Simulation summary

Formula  Space group  Method  Mean Bader basin volume V_Bader of Ce [Å3]  Mean Bader basin volume V_Bader of Y [Å3]  Mean Bader basin volume V_Bader of N [Å3]
Ce5Y3N8  R-3m  r2SCAN meta-GGA  17.8  13.6  15.3